Calculated properties

(100) surface of molybdenum, initially bare, with 2.5 fluorine atoms added per square nanometer, recoil ejection of MoF from the surface, recoil of 7.908 eV along the outward normal given to the entire MoF group with the ligands it shares with neighbours, 9 Mo–Mo and 1 F–Mo surface bonds, Mo 1.67 Å beneath the top atom, cell area 0.79 nm², 0 K, one trajectory / r2SCAN molecular dynamics / restoring force on the MoF group at t = 167.4 fs: 0.72 eV/Å / restoring force on the MoF group at t = 216.43 fs: 0.34 eV/Å